First-principles data

Hartree-Fock run on Pb2Sn2Se2STe (Pmm2) (remark: doubtful: it includes the strain energy of another functional's geometry) finished: excess enthalpy over a mechanical mixture of Pmm2 Pb2Sn2S3Te and Pmm2 Pb2Sn2Se3Te = 6.367 meV per atom